Calculated properties

Calculations on CuO (P4₂/mmc) with GGA-PBEsol yield an average DOS within approximately ±0.2 eV of the Fermi level of 0.557 states/eV per atom and a mean Fermi velocity ⟨vF⟩ of 2.982 10⁵ m/s.
Calculations on TiAuIn₂ (P4/mmm) with GGA-PBEsol yield an average DOS within approximately ±0.2 eV of the Fermi level of 0.546 states/eV per atom, a mean Fermi velocity ⟨vF⟩ of 4.341 10⁵ m/s, a shear modulus (VRH average) of 46.60 GPa, a Young's modulus (Voigt–Reuss–Hill average) of 122.8 GPa, a c11 of 162.6 GPa and a c12 of 86.42 GPa.